compound; space group; theory; harmonic heat capacity per volume at 298 K by r2SCAN+U [MJ/(m³·K)]
Li2CrO3; Fddd; derived from harmonic phonons (r2SCAN+U, with PBEsol+U's Born charges); 3.62
ZnCo(PO4)(OH); #2; derived from harmonic phonons (r2SCAN+U, with PBEsol+U's Born charges); 2.27
LiNi2MnO4; #65; derived from harmonic phonons (r2SCAN+U, with PBEsol+U's Born charges); 3.59
ZnFe6O7; #148; derived from harmonic phonons (r2SCAN+U, with PBEsol+U's Born charges); 3.41
Li7Mn2O6F3; #148; derived from harmonic phonons (r2SCAN+U, with PBEsol+U's Born charges); 3.78